Simulation summary

compound & system & method & remark & optical permittivity along a & optical permittivity along b & optical permittivity along c \\
\hline
anatase-structured TiO2 & (101) film coherently strained by 0% in plane, I41/amd, crystal frame of undistorted anatase & PBEsol on r2SCAN+rVV10 geometries & this method missed its lab check & 6.88 & 6.88 & 6.29 \\
perovskite (SrTiO3)_8 containing 4 substitutional Ca at Sr positions & single SQS, (110) film under -2% biaxial strain, space group Pm, pseudocubic axes a ≤ b & LDA & the same calculation in PBEsol on the r2SCAN+rVV10 structure missed its lab check; for one orientation of the dopants & 6.14 & 5.78 & 6.18 \\
anatase TiO2:Pb,F (1 Pb replacing Ti, 2 F replacing O, 8-formula-unit cell) & lowest-energy config. found, stress = 0, SG P-42m, ideal anatase axes, a ≤ b & GGA-PBEsol & the same calculation in PBEsol on the r2SCAN+rVV10 structure missed its lab check & 5.87 & 5.87 & 5.83 \\
rutile TiO2 with 1 Ti replaced by Nd and 1 by Ta in a supercell of 8 formula units & stress-free P1 cell, most stable atomic arrangement found, axes from the ideal rutile unit cell (a ≤ b) & r2SCAN+rVV10 & not checked against measurements; functionals give different forms of the rutile cell; from finite fields, so perhaps 2-3% low & 5.35 & 5.31 & 6.27 \\
rock-salt MgO with 4 Ca for Mg in 16 formula units & one quasi-random cell, stress-free, space group P1, pseudocubic axes a ≤ b ≤ c & LDA & the same calculation in PBEsol on the r2SCAN+rVV10 structure missed its lab check & 3.40 & 3.40 & 3.43 \\
Ga-doped rutile TiO2 with 2 Ga replacing Ti and 1 O vacancy per 8 formula units & most stable configuration found, (101)-oriented film pseudomorphic on RuO2, P1 symmetry, axes of the ideal rutile cell & GGA-PBEsol & the same calculation in PBEsol on the r2SCAN+rVV10 structure missed its lab check; for one orientation of the dopants & 6.23 & 5.98 & 6.97 \\
a (001) superlattice of rutile TiO2 and GeO2 & 1 and 1 cation planes in turn, stress-free, space group Cmmm, the ideal rutile cell's axes a ≤ b & LDA & the same calculation in PBEsol on the r2SCAN+rVV10 structure missed its lab check & 5.48 & 5.48 & 6.74 \\
anatase TiO2 with 4 Mg for Ti and 8 Ta for Ti in 12 formula units & lowest arrangement found, stress-free, space group P-1, the ideal anatase cell's axes a ≤ b & LDA & the same calculation in PBEsol on the r2SCAN+rVV10 structure missed its lab check & 4.41 & 4.60 & 4.20 \\
rutile TiO2 codoped with 1 Sr_Ti and 2 F_O per 8 f.u. & energetically preferred among the configurations studied, free of stress, space group No. 44 (Imm2), a ≤ b (ideal rutile host axes) & PBEsol on r2SCAN+rVV10 geometries & this method missed its lab check & 5.38 & 5.38 & 5.71 \\
perovskite SrTiO3 with 1 Cd for Sr in 8 formula units & stress-free, space group C2, pseudocubic axes a ≤ b ≤ c & GGA-PBEsol & the same calculation in PBEsol on the r2SCAN+rVV10 structure missed its lab check & 6.49 & 6.19 & 6.19 \\
perovskite polymorph of KNbO3 & (001) epilayer, +2% equibiaxial strain, Amm2, pseudocubic axes chosen so that a ≤ b & PBEsol on r2SCAN+rVV10 geometries & this method missed its lab check & 4.95 & 4.95 & 5.73 \\
(Sc, H) co-doped rutile TiO2 (1 Ti-site Sc and 1 interstitial H in 8 f.u.) & stress-free P1 cell, most stable atomic arrangement found, axes from the ideal rutile unit cell (a ≤ b) & PBEsol on r2SCAN+rVV10 geometries & this method missed its lab check & 6.54 & 6.58 & 7.49 \\
Al-doped rutile TiO2 with 2 Al replacing Ti and 1 O vacancy per 8 formula units & most energetically favorable configuration examined, (001) film with -1% biaxial misfit strain, symmetry Cm, ideal rutile parent-cell axes a ≤ b & LDA & the same calculation in PBEsol on the r2SCAN+rVV10 structure missed its lab check & 5.71 & 5.71 & 6.56 \\
Gd-doped rutile TiO2 with 2 Gd replacing Ti and 1 O vacancy per 16 formula units & stress-free P1 cell, most stable atomic arrangement found, axes from the ideal rutile unit cell (a ≤ b) & PBEsol on r2SCAN+rVV10 geometries & this method missed its lab check; the rutile cell is partly reconstructed; the rutile cell can't hold a distortion that may lower it & 6.26 & 6.17 & 7.07 \\
perovskite CaTiO3 with 3 Sn for Ti in 8 formula units & one quasi-random cell, stress-free, space group P1, pseudocubic axes a ≤ b ≤ c & LDA & the same calculation in PBEsol on the r2SCAN+rVV10 structure missed its lab check & 5.34 & 5.35 & 5.24 \\
(Al, H) co-doped rutile TiO2 (1 Ti-site Al and 1 interstitial H in 8 f.u.) & most stable configuration found, (101)-oriented film pseudomorphic on IrO2, P1 symmetry, axes of the ideal rutile cell & GGA-PBEsol & the same calculation in PBEsol on the r2SCAN+rVV10 structure missed its lab check; for one orientation of the dopants & 6.67 & 6.39 & 7.53 \\